First-principles data

At the PBEsol (partly with r2SCAN force constants) + T-matrix and Boltzmann transport level, an yttrium-on-zinc substitution (YZn) in wurtzite ZnO (P6_3mc) (net charge +1 per defect, number density 1 x 10^20/cm^3, scattering by free charge carriers excluded) (remark: the same calculation in r2SCAN missed its lab check on dopants that give free carriers; the defect's scattering is probably a little low) shows an avg. phonon-defect scattering rate (ΔIFC only, f = 1.5 THz) of 37 ns⁻¹, an avg. phonon-defect scattering rate (ΔIFC only, f = 2 THz) of 49 ns⁻¹, an avg. phonon-defect scattering rate (ΔIFC only, f = 3 THz) of 33 ns⁻¹ and an avg. phonon-defect scattering rate (ΔIFC only, f = 4 THz) of 16 ns⁻¹.
According to transition-state theory on optB88-vdW//r2SCAN+rVV10, the reaction Hf(NMe2)4 → Hf(NMe2)3* + NMe2* (Hf(NMe2)4 = tetrakis(dimethylamido)hafnium) at a full inhibitor layer of aniline (bound by aniline + OH* → C6H6N* + H2O; 2.7 per nm²) on amorphous MoO3 with 4.1 OH per nm² (a model of molybdenum's native oxide) (1.46 nm² cell, gas at 10 Pa) (remark: not checked against measurements; a structure isn't fully relaxed; from a constrained structure, not a true saddle; its electronic state is in doubt; one patch of a glass that a learned potential made; with estimated vibrations) has a log10 of the rate constant from the adsorbed state in s⁻¹ at 250 °C of 8.2.
At the HSE06 on r2SCAN geometries level, an O atom (bonded to 3 Ga; 1.45 Å from the defect) at an O vacancy (charge +2; the missing O was bonded to 1 In and 2 Ga; nearest metals Ga at 1.7 Å, Ga at 1.8 Å, In at 2.1 Å, Ga at 3.0 Å and Ga at 3.2 Å) in In-Ga-O in the amorphous phase (In:Ga at. ratio 1:1) (remark: such values missed their lab check; a learned potential made the glass) shows a ¹⁷O QCC (C_Q) of 4.83 MHz.
At the r2SCAN+rVV10 level, ZrCp(NMe2)3 adsorbed on a free monolayer of h-BN (intact molecule, surface coverage 0.74 nm^-2) shows a minimum non-bonding separation of adsorbate H from surface B of 2.70 Å, a largest Zr-C bond length change upon adsorption of -0.052 Å and a largest Zr-N bond length change upon adsorption of 0.023 Å.